Computed values

Task: estimate the GGA-PBE result for Re1 Ti1 W2 in Fm-3m.
Answer: net magnetization 0.0 Bohr magnetons per atom

Task: estimate the r2SCAN+rVV10 result for Mo1 O3 in R3c.
Answer: net magnetization 0.0 Bohr magnetons per atom

Q: What does r²SCAN give for Lu2 O6 U1 in Immm?
A: The net magnetization is 0.0 Bohr magnetons per atom.

Q: What does r²SCAN give for Al1 F4 Rb1 in Amm2?
A: The net magnetization is 0.0 Bohr magnetons per atom.

Task: estimate the r²SCAN result for Lu1 Pd2 Pt1 in P4/mmm.
Answer: net magnetization 0.0 Bohr magnetons per atom

Task: estimate the HSE06+D3 result for Cu1 P3 Si2 in Cmc2<sub>1</sub>.
Answer: net magnetization 0.0 Bohr magnetons per atom

Task: estimate the GGA-PBE result for In1 Pt1 V1 in F-43m.
Answer: net magnetization 0.0 Bohr magnetons per atom

Q: What does r²SCAN give for Ir2 Rh6 Sc1 in Immm (remark: the magnetic order is undecided)?
A: The net magnetization is 0.1 Bohr magnetons per atom.

Q: What does r2SCAN+rVV10 give for As4 Ba4 Cd1 Zn1 in I222?
A: The net magnetization is 0.0 Bohr magnetons per atom.

Task: estimate the HSE result for Nb2 O5 in P2.
Answer: net magnetization 0.0 Bohr magnetons per atom

Task: estimate the r²SCAN result for Sc5Pt2Bi in I4/mcm.
Answer: net magnetization 0.0 Bohr magnetons per atom

Task: estimate the r²SCAN result for Hf1 N1 Ti2 in Cmmm.
Answer: net magnetization 0.0 Bohr magnetons per atom

Task: estimate the r²SCAN result for Ac1 O3 Sc1 in Imma.
Answer: net magnetization 0.0 Bohr magnetons per atom

Q: What does HSE give for Ge1 O6 Te1 Zn1 in P312?
A: The net magnetization is 0.0 Bohr magnetons per atom.

Q: What does r2SCAN+rVV10 give for Cs1 Hg1 S3 Sc1 in Cmcm?
A: The net magnetization is 0.0 Bohr magnetons per atom.

Q: What does r²SCAN give for Sr2Hf(CN2)4 in C2/m?
A: The net magnetization is 0.0 Bohr magnetons per atom.

Task: estimate the r²SCAN result for Ag1 Cs2 Rb1 Te2 in Cmcm.
Answer: net magnetization 0.0 Bohr magnetons per atom

Task: estimate the r2SCAN+rVV10 result for rock-salt CaTe in Fm-3m.
Answer: net magnetization 0.0 Bohr magnetons per atom

Q: What does r2SCAN+rVV10 give for Sb2 Se2 Te1 in P-3m1?
A: The net magnetization is 0.0 Bohr magnetons per atom.

Q: What does r²SCAN give for H2 Lu2 N1 in P-3m1?
A: The net magnetization is 0.0 Bohr magnetons per atom.

Task: estimate the r²SCAN result for B2 Ba1 O6 Ti1 in Cm.
Answer: net magnetization 0.0 Bohr magnetons per atom

Q: What does r²SCAN give for In1 O4 Rb2 Sc1 in P-3m1?
A: The net magnetization is 0.0 Bohr magnetons per atom.

Task: estimate the r²SCAN result for olivine-type Mg<sub>2</sub>GeSe<sub>4</sub>.
Answer: net magnetization 0.0 Bohr magnetons per atom

Task: estimate the r²SCAN result for Cu1 K1 Te3 Ti1 in C222<sub>1</sub>.
Answer: net magnetization 0.0 Bohr magnetons per atom